Computed values

| Formula | Symmetry | Theory | Bulk modulus B [GPa] |
|---|---|---|---|
| SrGa4 | No. 139 | r2SCAN meta-GGA | 58 |
| MoFeB | Pnma | r2SCAN meta-GGA | 265 |
| Ho4GaSe3 | No. 221 | r2SCAN+rVV10 | 85 |
| Sc2SnO5 | No. 38 | r2SCAN meta-GGA | 165 |
| YRh4Ge2 | No. 62 | r2SCAN meta-GGA | 184 |
| Li3AlMo2O6(AsO4)2 | No. 2 | r2SCAN meta-GGA | 86 |
| CaPt3Ge | No. 129 | r2SCAN+rVV10 | 152 |
| Y8C3N | No. 166 | GGA-PBEsol | 68 |
| Tc3Fe13 | No. 38 | r2SCAN meta-GGA | 196 |
| Sr4SnN4 | No. 14 | r2SCAN meta-GGA | 70 |
| Nb3Mo3AlSn | Pmm2 | r2SCAN+rVV10 | 203 |
| TiTaCu | P4/nmm | r2SCAN meta-GGA | 158 |